With rev-vdW-DF2, we obtain for an antiparallel bilayer of MgCl2 sliding from AbC AcB to AbC BaC stacking (sites lettered from the bottom, anions in capitals) (remark: the same calculation in r2SCAN+rVV10 missed its lab check) a width of a shear domain wall (Frenkel-Kontorova model) of 3.65 nm.
With r2SCAN+rVV10, we obtain for a bilayer of MoSSe (S-Mo-Se from the bottom) on MoSSe (Se-Mo-S from the bottom) sliding from AbA BcB to AbA CaC stacking (under a vertical pressure of 8 GPa, sites lettered from the bottom, anions in capitals) (remark: this method missed its lab check) a width of a shear domain wall (Frenkel-Kontorova model) of 2.08 nm.
With optB86b-vdW, we obtain for a bilayer of WSSe (Se-W-S from the bottom) on WSSe (S-W-Se from the bottom) sliding from AbA BcB to AbA CaC stacking (at +2% biaxial strain, sites lettered from the bottom, anions in capitals) (remark: the same calculation in r2SCAN+rVV10 missed its lab check; sensitive to the choice of valence shells) a width of a shear domain wall (Frenkel-Kontorova model) of 4.07 nm.
With optB86b-vdW, we obtain for a parallel bilayer of WSi2N4 sliding from AbBcBbA BcCaCcB to AbBcBbA CaAbAaC stacking (at -2% biaxial strain, sites lettered from the bottom, anions in capitals) (remark: the same calculation in r2SCAN+rVV10 missed its lab check) a width of a shear domain wall (Frenkel-Kontorova model) of 8.04 nm.
With r2SCAN+rVV10, we obtain for a bilayer of MoSiGeN4 (N-Ge-N-Mo-N-Si-N from the bottom) on MoSiGeN4 (N-Si-N-Mo-N-Ge-N from the bottom) sliding from AbBcBbA BcCaCcB to AbBcBbA CaAbAaC stacking (sites lettered from the bottom, anions in capitals) (remark: this method missed its lab check) a width of a shear domain wall (Frenkel-Kontorova model) of 6.37 nm.